Computed values

When Zn3CrN4 (space group Pmn21) (at 600 K) is calculated with DFT (r2SCAN), the median phonon mean free path for heat conduction is 120 nm, the median speed of heat-carrying phonons is 3.2 km s⁻¹ and the median relaxation time of heat-carrying phonons is 28 ps.

When holes in RbLuS2 (rubidium lutetium sulfide) (space group No. 166) is calculated with r2SCAN with spin–orbit coupling, the Seebeck coefficient (1e+18 cm⁻³ doping, 300 K) is 503 μV K⁻¹, the Seebeck coefficient (1e+19 cm⁻³ doping, 300 K) is 311 μV K⁻¹, the Seebeck coefficient (1e+20 cm⁻³ doping, 300 K) is 156 μV K⁻¹ and the Seebeck coefficient (1e+21 cm⁻³ doping, 300 K) is 45 μV K⁻¹.

We ran DFT (r2SCAN) on Sr2RuH6 (strontium ruthenium hydride) (space group No. 225) and found that its mean vibrational wavenumber of the Sr sublattice is 123 cm⁻¹, its mean vibrational wavenumber of the Ru sublattice is 181 cm⁻¹ and its mean vibrational wavenumber of the H sublattice is 1046 cm⁻¹.

We ran r2SCAN+U+rVV10 on CsTiI3 (space group C2/c) and found that its phonon free energy at 50 K is 13 meV atom⁻¹, its phonon free energy at 100 K is 2 meV atom⁻¹, its phonon free energy at 200 K is -34 meV atom⁻¹, its phonon free energy at 298 K is -83 meV atom⁻¹, its phonon free energy at 600 K is -277 meV atom⁻¹ and its phonon free energy at 1000 K is -594 meV atom⁻¹.

When stephanite (Ag5SbS4) is calculated with DFT (r2SCAN), the band center of the strongest IR absorption is 207 cm⁻¹, the intensity of the strongest IR band is 379 km/mol, the ΣI_IR is 2067 km/mol and the largest ω_LO among the polar modes is 345 cm⁻¹.

We ran r2SCAN with spin–orbit coupling on cubic SnCsBr3 (remark: The undoped crystal's own electrons and holes change the coefficient by 10 μV/K or more up to 10¹⁸ per cm³ at 600 K and up to 10¹⁸ at 900 K, and the second set's often at heavier doping and lower temperature too. Those values hang on the gap, and on giving electrons and holes the same relaxation time. r2SCAN usually makes a gap too narrow. HSE06 gives these bands a gap of 0.34 eV) and found that its 300 K thermoelectric power (TEP) without doping is 116 μV K⁻¹, its 600 K thermoelectric power (TEP) without doping is 103 μV K⁻¹ and its 900 K thermoelectric power (TEP) without doping is 81 μV K⁻¹.

We ran DFT (r2SCAN) on Ti3Pd4Sb4 (titanium palladium antimonide) (space group No. 121) and found that its ε_s is 24.0.

When LiKSi2O5 (space group No. 4) (at 600 kelvin) is calculated with DFT (r2SCAN), the size of cubic forces relative to harmonic forces in per cent for classical thermal motion is 20, the four-phonon scattering as a percentage of all scattering of heat-carrying phonons is 30 and the 100 × κ_C/(κ_P + κ_C) is 47.

We ran PBEsol with spin–orbit coupling on Li3Pb (space group Fm-3m) and found that its SC transition temperature (mu star = 0.10) is 0.96 K and its SC transition temperature (mu star = 0.16) is 0.24 K.

We ran DFT (r2SCAN) on BaPr2ZnS5 (barium praseodymium zinc sulfide) (space group No. 140) and found that its nearest-neighbour Zn–S distance is 2.29 Å, its nearest-neighbour Pr–S distance is 2.82 Å and its nearest-neighbour Ba–S distance is 3.41 Å.

We ran DFT (r2SCAN) on kesterite ZnCu2GeS4 (at 600 kelvin) and found that its lattice thermal conductivity is 3.7 W m-1 K-1, its monoisotopic lattice thermal conductivity is 3.7 W m-1 K-1, its κ_L at 100 nm grain size is 2.2 W m-1 K-1, its lattice contribution to the thermal diffusivity is 1.7 mm²/s, its C_V per unit volume is 2.18 MJ/(m³ K) and its heat-capacity-weighted relative anharmonic linewidth (% of phonon frequency) is 6.6.

When electrons in Cu2CdGeSeS3 (space group Cm) is calculated with r2SCAN with spin–orbit coupling (remark: The undoped crystal's own electrons and holes change the coefficient by 10 μV/K or more up to 10¹⁸ per cm³ at 900 K, and the second set's often at heavier doping and lower temperature too. Those values hang on the gap, and on giving electrons and holes the same relaxation time. r2SCAN usually makes a gap too narrow. HSE06 gives these bands a gap of 1.40 eV), the maximum power factor per unit relaxation time (PF/τ) at room temperature is 2.1 ×10¹⁰ W/(m K² s), the maximum power factor per unit relaxation time (PF/τ) at 600 K is 8.2 ×10¹⁰ W/(m K² s) and the maximum power factor per unit relaxation time (PF/τ) at 900 K is 17 ×10¹⁰ W/(m K² s).